Computed values

Q: What does r²SCAN+rVV10 give for TcTlKBr6 (space group P-31c, No. 163)?
A: The nearest-neighbour bond length d(Tc–Br) is 2.52 angstrom, the nearest-neighbour bond length d(K–Br) is 3.24 angstrom and the nearest-neighbour bond length d(Tl–Br) is 3.26 angstrom.

Q: What does r2SCAN meta-GGA give for Al3Ni2Ti3 (space group P-62m, No. 189)?
A: The nearest-neighbour bond length d(Ti–Ni) is 2.52 angstrom and the nearest-neighbour bond length d(Ni–Al) is 2.63 angstrom.

Q: What does r²SCAN+rVV10 give for La3PS6 (space group Cmc21, No. 36)?
A: The nearest-neighbour bond length d(P–S) is 2.14 angstrom and the nearest-neighbour bond length d(La–S) is 2.79 angstrom.

Task: estimate the r2SCAN meta-GGA result for BaCaSn (space group P-62m).
Answer: nearest-neighbour bond length d(Ca–Sn) 3.28 angstrom and nearest-neighbour bond length d(Ba–Sn) 3.66 angstrom

Q: What does r²SCAN+U give for Fr2PuI6 (space group Fm-3m)?
A: The nearest-neighbour bond length d(Pu–I) is 3.00 angstrom and the nearest-neighbour bond length d(Fr–I) is 4.27 angstrom.

Q: What does r2SCAN meta-GGA give for Ru3Co (space group Pmmn, No. 59)?
A: The nearest-neighbour bond length d(Co–Ru) is 2.56 angstrom.

Task: estimate the r²SCAN+rVV10 result for RbK2GaI4 (space group P2/m).
Answer: nearest-neighbour bond length d(Ga–I) 3.40 angstrom, nearest-neighbour bond length d(K–I) 3.43 angstrom and nearest-neighbour bond length d(Rb–I) 3.55 angstrom

Q: What does r2SCAN meta-GGA give for Ga2RuLi (space group Fm-3m, No. 225)?
A: The nearest-neighbour bond length d(Li–Ga) is 2.60 angstrom and the nearest-neighbour bond length d(Ru–Ga) is 2.60 angstrom.

Task: estimate the r2SCAN meta-GGA result for Ra6Ru3O12Cl2 (space group P-3m1).
Answer: nearest-neighbour bond length d(Ru–O) 1.88 angstrom, nearest-neighbour bond length d(Ra–O) 2.64 angstrom and nearest-neighbour bond length d(Ra–Cl) 3.23 angstrom

Task: estimate the r²SCAN+rVV10 result for CdLiCsBr4 (space group P21/m, No. 11).
Answer: nearest-neighbour bond length d(Li–Br) 2.48 angstrom, nearest-neighbour bond length d(Cd–Br) 2.56 angstrom and nearest-neighbour bond length d(Cs–Br) 3.49 angstrom

Q: What does r2SCAN meta-GGA give for BiIr2Hf2Sb (space group Pm, No. 6)?
A: The nearest-neighbour bond length d(Hf–Ir) is 2.68 angstrom, the nearest-neighbour bond length d(Ir–Sb) is 2.69 angstrom and the nearest-neighbour bond length d(Ir–Bi) is 2.77 angstrom.

Task: estimate the r2SCAN meta-GGA result for Y5Pd2As (space group I4/mcm).
Answer: shortest Pd–Pd bond length 2.88 angstrom, nearest-neighbour bond length d(Y–Pd) 2.92 angstrom and nearest-neighbour bond length d(Y–As) 3.16 angstrom